Calculated properties

Crystal & System & Method & Remark & Result \\
\hline
sinoite (disilicon dinitride oxide) & complex formed by a vacancy on the N sublattice and an O antisite on the N site, charge +1, spin 1/2, about C1 symmetry & r2SCAN on HSE06 geometries & this charge is never the stable one & sum of N atomic spin populations 0.17 electrons; sum of O atomic spin populations 0.14 electrons; sum of Si atomic spin populations 0.69 electrons \\
beta-trisilicon tetranitride & N self-interstitial, charge +2, spin 1/2, about Cs symmetry & hybrid DFT (HSE06) & - & sum of N atomic spin populations 0.93 electrons; sum of Si atomic spin populations 0.07 electrons \\